Computed values

Compound; Symmetry; Method; Remark; Magnetization M [μB per atom]
Al8Ca3O16Zr; Cm; r²SCAN; the magnetic order is undecided; 0.1